Simulation summary

We ran r²SCAN+rVV10 on the reaction Ga-O + HF → Ga-F + H-O of one molecule with one Ga-O bond in Ga2O3 in non-crystalline form (at one 1.84 Å bond picked for a low transition state, with the attacked Ga bonded to 4 O, and the leaving O to 3 Ga at angles of 94° and 118° to the bond, with the molecule beside it, before it reacts) (remark: a learned potential made the glass) and found that its Bader charge of the attacked Ga is 1.92 e, its Bader charge of the leaving O is -1.28 e, its Bader charge of the molecule's F is -0.82 e and its Bader charge of the transferred H is 0.73 e.